{"compound": "rhombohedral ordered Mg₀.₈Cd₀.₂Te", "space_group": "R3m", "system": "neutral vacant Te site (Va_Te) (site 1 of 5), 30-atom cell, from the pure elements", "method": "DFT-PBEsol", "formation energy [eV]": 3.05}
{"compound": "hexagonal CoGeTi (10-10) surface", "space_group": "P6₃mc", "system": "6.9 Å film", "method": "DFT-PBEsol", "surface energy [J/m2]": 2.60}
{"compound": "monoclinic Co₂Hf₃Si₄", "space_group": "C2/m", "method": "MACE-MPA-0 (machine-learned potential)", "lowest optical phonon at the zone centre (negative if imaginary) [cm⁻¹]": 81.23}
{"compound": "FrMnBr3", "space_group": "P63/mmc", "system": "(10-10) surface, 19.8 Å film", "method": "DFT-r2SCAN", "remark": "not the ground state", "ionization potential [eV]": 5.01}
{"compound": "NbMnFeAl", "space_group": "F-43m", "system": "Ta substituting for Nb, 1 in 8", "method": "MACE-MPA-0 (machine-learned potential)", "substitution energy [eV]": -0.22}
{"compound": "monoclinic Na₅NpO₆", "space_group": "C2/m", "system": "Sr dopant on a Na site (Sr_Na) (site 3 of 3), 1 in 15", "method": "DFT-PBEsol", "substitution energy [eV]": -2.52}
{"compound": "Al5N4P", "space_group": "Imm2", "method": "TM", "remark": "doubtful: it includes the strain energy of another functional's geometry", "formation energy [eV/atom]": -1.10}
{"compound": "hexagonal GeNi₂", "space_group": "P6₃/mmc", "system": "Al dopant on a Ni site (Al_Ni) (14-fold site), 4.17% Al", "method": "DFT-r2SCAN", "lattice constant a [Å]": 3.997, "lattice constant c [Å]": 5.038, "mean distance from the doped site to its 14 nearest neighbours [Å]": 2.617, "change in volume per atom [%]": 0.972}